ordered Ta0.5Nb0.5C (11-20) (P-6m2), d_slab = 9.2 Å by PBE -> E_vac − E_F 3.92 eV
B2 W0.5Mo0.5 (110), d_slab = 17.8 Å by LDA -> E_vac − E_F 5.10 eV
ordered HfS0.5SeTe0.5 (Pm), 2D sheet, 1 layer thick by rev-vdW-DF2 (remark: doubtful) -> E_vac − E_F 5.02 eV
HfNbC2, thin film exposing the (11-20) face, roughly 8 Å in thickness, a {110} face of the cubic parent, outermost niobium substituted with tantalum by PBEsol -> E_vac − E_F 3.80 eV
carbon, Li_C center in a sheet, 1.39% Li-doped by r2SCAN (remark: doubtful) -> E_vac − E_F 3.83 eV
iron monoboride (001) (Pnma), d_slab = 7.9 Å by PBEsol -> E_vac − E_F 4.85 eV [experiment: FeB (Pnma): work function = 3.6 eV]
PtCo2Si6 (001) (Immm), d_slab = 22.8 Å by PBEsol -> E_vac − E_F 4.97 eV
molybdenum monocarbide, thin film exposing the (11-20) face, approx. thickness 7 Å, Ge instead of the outermost C by PBEsol -> E_vac − E_F 4.73 eV